crystal & symmetry & system & theory & remark & surface energy [J/m2] \\
\hline
GeS2 & I-42d & (112) surface & DFT-r2SCAN & - & 0.45 \\
tetragonal Cs₂NaYBr₆(101) surface & I4/m, No. 87 & - & DFT-r2SCAN & - & 0.20 \\
monoclinic Cs₂Ti₂O₅(111) surface & C2/m, No. 12 & - & r²SCAN+U+rVV10 & - & 0.56 \\
trigonal PdRhTe₂(101̄1) surface & P3̄m1, No. 164 & - & DFT-r2SCAN & - & 0.44 \\
orthorhombic Y₂Ge₅(001) surface & Immm, No. 71 & - & DFT-r2SCAN & - & 1.01 \\
triclinic HgIn₆Te₄(101) surface & P1̄, No. 2 & - & r²SCAN+rVV10 & - & 0.43 \\
tetragonal Sc₈InS₄(310) surface & I4/m, No. 87 & - & DFT-r2SCAN & - & 1.10 \\
tetragonal Th₂CAs(101) surface & I4̄2d, No. 122 & - & r²SCAN+rVV10 & - & 1.39 \\
tetragonal ordered Mg₀.₂Zn₀.₈Te(100) surface & I4̄, No. 82 & - & r²SCAN+rVV10 & - & 0.52 \\
A15 Nb₃Ge(110) surface & Pm3̄n, No. 223 & - & r²SCAN+rVV10 & - & 2.34 \\
rhombohedral Ca₂AlTaO₆(21̄1̄3) surface & R3, No. 146 & - & DFT-r2SCAN & - & 1.13 \\
monoclinic AgRu(SO₄)₂(001) surface & C2/m, No. 12 & - & DFT-r2SCAN & may be polar & 0.70 \\
TbZr2Ru3 & P4/mmm & (103) surface & DFT-r2SCAN & - & 2.14 \\
triclinic Mg₅Ta₄O₁₅(1̄11) surface & P1, No. 1 & - & DFT-r2SCAN & - & 1.39 \\
orthorhombic InBF₄(102) surface & Pnma, No. 62 & - & r²SCAN+rVV10 & perhaps lowered by a distortion & 0.17 \\
orthorhombic antiperovskite Ba₃GeO(121) surface & - & - & DFT-r2SCAN & perhaps lowered by a distortion & 0.48 \\
hexagonal Hf₂S(202̄1) surface & P6₃/mmc, No. 194 & - & r²SCAN+rVV10 & - & 1.92 \\
orthorhombic Ba₆La₃Cu₆Ta₃O₂₅(100) surface & Pmmm, No. 47 & - & DFT-r2SCAN & - & 1.25 \\
hexagonal La₃Mg₃Ni₂Zn(101̄1) surface & P6̄2m, No. 189 & treated as non-magnetic & DFT-r2SCAN & - & 0.91 \\
monoclinic Ra₂₈In₂₄OSe₁₉(001) surface & Cm, No. 8 & - & r²SCAN+rVV10 & - & 0.36 \\
TiFeCuSb & F-43m & (331) surface & DFT-r2SCAN & perhaps lowered by a distortion & 0.94 \\
tetragonal Sn₂GeO₆(201) surface & P4₂/mnm, No. 136 & - & DFT-r2SCAN & - & 1.43 \\
monoclinic ordered Sn₀.₁Ge₀.₉(112̄) surface & P2/c, No. 13 & - & r²SCAN+rVV10 & - & 1.21 \\
Rb2Cd2BrCl5 & Pmc21 & (201) surface & r²SCAN+rVV10 & - & 0.34 \\
tetragonal Pb₂Bi₂O₄Te(001) surface & I4/mmm, No. 139 & - & r²SCAN+rVV10 & - & 0.21 \\
tetragonal AgInSiS₄(101) surface & I4̄, No. 82 & - & DFT-r2SCAN & may be polar & 0.52 \\
tetragonal PaCo₂Si₂(001) surface & I4/mmm, No. 139 & - & DFT-r2SCAN & - & 2.16 \\
FeGa2 & P4/mmm & (101) surface & DFT-r2SCAN & - & 1.65 \\
tetragonal Ni(BF₄)F(110) surface & I4̄, No. 82 & - & r²SCAN+U+rVV10 & - & 0.52 \\
Ni11Ir24Sb & Pmmm & (110) surface & DFT-r2SCAN & - & 2.30 \\
rhombohedral Ni₆Fe₂O₉(21̄1̄6) surface & R3̄, No. 148 & - & DFT-r2SCAN & - & 1.05 \\
trigonal Zr₃Be₂PbSi₂Bi(0001) surface & P3m1, No. 156 & - & DFT-r2SCAN & - & 0.30 \\